Computed values

## ordered InAs0.25P0.75 [#215], K interstitial, ordered phase of the alloy
r2SCAN+rVV10 results
distance from the K atom to its nearest neighbour, In (charge +1): 2.88 Å